Computed values

Sr3Cu2Sn7 in Cmmm
functional: r2SCAN
bulk elastic modulus: 51 GPa

ilmenite-type ZnSnO3 in R-3
functional: r2SCAN+U
density: 6.76 g/cc
formation energy ΔE_cp relative to the most competing phases: 55 meV per atom

Ba2Cu(AsO4)2 in C2/m
functional: r2SCAN+U
V/N: 17.3 A^3/atom

zinc blende magnesium telluride
functional: HSE06
κ_ph(300 K) along a from HSE06 Boltzmann transport calculations: 17.69 W/mK
lattice thermal conductivity κ_b at 300 K from HSE06 BTE calculations: 17.69 W/mK
phonon thermal conductivity along c at 300 K from Boltzmann transport calculations with the HSE06 hybrid functional: 17.69 W/mK
thermal-conductivity-weighted median phonon mean free path at 300 K from HSE06 BTE calculations: 143.2 nm
direction-averaged LTC in the isotopically pure limit at 300 K (phonon BTE at the HSE06 level): 18.63 W/mK
relative contribution of four-phonon processes to the scattering of heat-carrying modes at 300 K, from the Boltzmann transport equation with HSE06: 20.0 %